## Zn₂Ba₂PSbO (P1)
hybrid DFT (HSE06) results
theoretical bandgap energy: 1.07 eV